Computed values

ordered Zr$_{0.75}$Ti$_{1.25}$N [Amm2, no. 38], Ti$_{Zr}^{×}$ (site 2 of 3), 24-atom host supercell, chemical potentials taken from the elemental phases
functional: PET-OMat-S (machine-learned potential)
ΔE$_f$: -0.01 eV

ordered FeGe$_{0.5}$Si$_{0.5}$ (100) [P2$_1$, no. 4], film 4.6 angstroms in thickness
functional: DFT (PBE)
mean NN distance: 2.346 Å
extent of the slab's atomic coordinates along the surface normal: 3.313 Å
minimum interatomic distance: 2.287 Å

WMo$_2$VS$_3$O$_5$ [Cm, no. 8]
functional: PET-OMAD-S (machine-learned potential)
remark: doubtful: it includes the strain energy of another functional's geometry
mixing enthalpy with respect to Cm WMo$_2$VS$_8$ and Cm WMo$_2$VO$_8$: 47.41 meV per atom

Al$_2$NP (11-20) [R-3m, no. 166], film 6.3 angstroms in thickness
functional: DFT (LDA)
computed bandgap: 0.00 eV

ordered Mg$_{0.5}$Zn$_{0.5}$S$_{0.5}$Se$_{0.5}$ [Cm, no. 8]
functional: DFT (PBE)
average high-frequency dielectric constant: 5.389
mean long-wavelength refractive index: 2.321

CoAuTl$_2$Al$_2$ (11-20) [R-3m, no. 166], film 6.3 angstroms in thickness
functional: DFT (PBEsol)
computed bandgap: 0.00 eV

RuPt [P-6m2, no. 187]
functional: DFT (PBEsol)
density of electronic states g(E) within roughly 0.2 eV on either side of the Fermi level: 1.342 states/eV per atom
mean magnitude of the group velocity on the Fermi surface: 3.684 10⁵ m/s

ordered Sn$_{0.25}$Si$_{0.75}$ [Cm, no. 8]
functional: DFT (PBEsol)
G$_H$: 43.44 GPa
aggregate Young's modulus Y (VRH): 108.9 GPa
Poisson's ratio (Voigt–Reuss–Hill average): 0.254
polycrystalline longitudinal sound velocity: 6.035 km/s
shear sound speed (polycrystalline): 3.467 km/s
Debye temperature from elastic constants: 401.3 K